Computed values

Be2F3I in Cm, +1% uniaxial strain along [010] / DFT-LDA / calculated E_g^dir 5.001 eV
C5H5NTe3 in P-1, under 1.5 GPa / HSE06+D3(BJ) / calculated E_g^dir 0.788 eV